Simulation summary

At the RPBE + harmonic transition-state theory on rescaled r2SCAN geometries and vibrations level, interstitial Br diffusion in hafnium nitride (HfN) (Fm-3m) (stable configuration: substitutional Br on the N sublattice plus the ejected N atom) (remark: not checked against measurements; the small cell strains the interstitial, raising its energy; the small cell strains the saddle, raising its energy; most of the impurity would be trapped at vacancies, so a measured diffusivity would be lower) shows a log10 of the diffusivity in m²/s (100 °C) of -38.8, a log10 of the diffusivity in m²/s (400 °C) of -24.8, a log10 of the diffusivity in m²/s (800 °C) of -18.2, an activation energy of diffusion (Arrhenius slope at 400 °C) of 2.34 eV and a log10 of the diffusion prefactor D0 in m²/s (400 °C) of -7.2.
At the RPBE//r2SCAN+rVV10 level, the reaction NH3(g) → NH2* + H* (dissociative adsorption) at two bonded surface atoms (bare C and bare C) on otherwise H-terminated diamond (110) surface (1.07 nm² supercell) (remark: not checked against measurements) shows an adsorption energy before reaction (negative if bound) of 0.01 eV and a reaction energy (from the separated reactants to the product) of -1.17 eV.